1. ZnMg5O6 [No. 65], at 5 GPa: PBEsol static dielectric constant 10.7